Computed values

At the DFT (PBEsol) level, ZrNbAs (I4/mmm) (-1.6% biaxial strain in the (001) plane) (remark: doubtful) shows an E_strained − E_unstrained of 8.756 meV/atom.

At the DFT (r2SCAN) level, NiAs-type MgSe (P6₃/mmc) (+3% biaxial strain in the (0001) plane, other dimensions held) shows an E_strained − E_unstrained of 18.06 meV/atom and a mean in-plane stress (negative in compression) of 4.469 GPa.

At the MACE-MPA-0 (machine-learned potential) level, GaAl₂N₃ (Immm) (+1.5% biaxial strain in the (010) plane, other dimensions held) shows an E_strained − E_unstrained of 5.934 meV/atom and a mean in-plane stress (negative in compression) of 6.865 GPa.

According to DFT (LDA), rock-salt BaTe (Fm3̄m) (-0.75% biaxial strain in the (001) plane) has an E_strained − E_unstrained of 1.496 meV/atom and a mean in-plane stress (negative in compression) of -0.825 GPa.